Computed values

| Compound | Case | Theory | Remark | Ea along the proposed path (from separately adsorbed reactants) [eV] |
|---|---|---|---|---|
| the reaction Ru(CH3)F4* + H* → RuF4* + CH4* on Al/Ru-terminated RuAl(110) | - | r2SCAN+rVV10//rev-vdW-DF2 | the same calculation in rev-vdW-DF2 missed its lab check; the barrier may be far too high, as the top wasn't joined to the reactant; no saddle, as the path falls straight to the products; the slab's lower magnetic state isn't used | 1.38 |
| ScI₂* + H* → ScI* + HI* on ScSi(010) (axes c < a < b) with mixed Sc/Si termination | - | rev-vdW-DF2 | this method missed its lab check; close to its periodic image, so may depend on the cell's size; a lower minimum lies just before the saddle; no saddle, and the path may rise further; the top lies below the separated reactants or products | 2.46 |
| surface reaction N₂H₄* + F* ⟶ NH₂NH* + HF* on the Hf/N-terminated HfN(100) slab | - | optB88-vdW//rev-vdW-DF2 | the same calculation in rev-vdW-DF2 missed its lab check; freeing the products takes more than this barrier; a lower minimum lies just before the saddle; probably too high; no saddle, and the path may rise further; a reactant or product has no intact minimum | 1.48 |
| the reaction RuCl4* + B* → RuCl3* + BCl* on Ru(0001) precovered with 23.6 B per nm² | 1.02 nm² cell | RPBE//rev-vdW-DF2 | the surface itself rearranges; a bond is so stretched that an adsorbate may be little more than its pieces; an adsorbed state may be short-lived; the layer has a lower arrangement that the search missed; the barrier may be far too high, as the path may not begin at the reactant's lowest pose; the search may have missed a lower arrangement of the layer; the barrier may be far too high, as the top wasn't joined to the reactant; the barrier may be too low, as DFT didn't follow the whole path; no saddle, as the path falls straight to the products | 0.72 |